First-principles data

formula	system	functional	remark	result
B_C defect near the polar-face SiO2/4H-SiC interface	within the 4H-SiC layer, 1.3 Å from its Si-polar (0001) face adjoining SiO2 at interface 1, site bonded to 4 Si	HSE06	one site in one model; shallow levels aren't counted	equilibrium defect charge at E_F − E_V = 0, referenced to the 4H-SiC valence band 0.00 e; equilibrium defect charge with E_F aligned to the bottom of the conduction band of 4H-SiC -1 e
zircon (ZrSiO4)	(La_Zr–H_i) defect complex, ground-state structure at each charge state q	HSE06	not checked against measurements	(2+/0) level relative to the valence band maximum 0.19 eV; pressure derivative of the (+2/0) level position above the valence-band maximum -3 meV/GPa; ∂(E_CBM − ε(+2/0))/∂P 30 meV/GPa
reaction Ru(CH2CHCHCH2)(PhEt)* → Ru(CH2CHCHCH2)* + PhEt* on Ru(0001) precovered with 7.5 NH per nm²	1.59 nm² cell, PhEt: ethylbenzene	harmonic transition-state theory on rev-vdW-DF2	this method missed its lab check on clean surfaces' barriers; the layer has a lower arrangement that the search missed; the saddle has no imaginary mode on a rigid slab; may be too fast, as any rise to the separated fragments isn't counted	common logarithm of the reaction probability per surface collision from the gas phase at 300 °C, layer blocking not included 0.0
pristine W(110)	N atom (bonded to 2 C and Si, and to W of the surface) of intact adsorbed SiMe3(NEt2), surface coverage 0.88 nm⁻²	RPBE ΔSCF on r²SCAN+rVV10 geometries	not checked against measurements	core-level N 1s binding-energy shift (relative to N bonded to 2 C and Si in gaseous SiMe3(NEt2), after adding the adsorbate-free surface's work function) 0.67 eV